First-principles data

crystal, theory, density of states N(E) averaged over approximately E_F ± 0.4 eV [states/eV per atom], near-E_F spin polarization [%], maximum spin magnetic moment on a single atom [μ_B], observed
D03 triiron aluminide, GGA-PBE, 0.907, -39.68, 2.416, "ordered moment 1.46 μB (D03, for Fe, 298 K, A site, neutron diffraction)"